Simulation summary

With r²SCAN, we obtain for Fe₇Al (Pm3̄) an E_f of 0.0 eV/atom.
Calculations on BaBe12Zn (Fm-3c) with r²SCAN yield an elastic shear modulus of 87.5 GPa and an E of 198 GPa.
With r2SCAN+rVV10, we obtain for ScAlZrSe₅ (C2/m) a calculated direct band gap of 1.14 eV.
With r²SCAN, we obtain for Mn₄IrAl(1 0 2) (Amm2) a surface energy per unit area of 1.9 J/m².